DFT results

We ran PET-OMat-S (machine-learned potential) on monoclinic CdZn3S3Se in Cm, No. 8 and found that its cell volume per atom is 22.5 Å³/atom.